Simulation summary

At the rVV10 level, the (001) surface of Zr2Si (I4/mmm) (7.6 Å film) shows a work function of 3.5 eV.